Calculated properties

Compound & Symmetry & System & Theory & Remark & Result \\
\hline
Lu$_5$FeAg$_4$ & P4/mmm, #123 & - & HSE06 hybrid DFT & doubtful & volume 22.6 Å³ per atom \\
ZrAu$_2$Al & P6$_3$/mmc, #194 & -2.4% biaxial strain parallel to (0001) & LAK & - & N(E) within ~0.2 eV of E$_F$ 0.512 states/eV per atom \\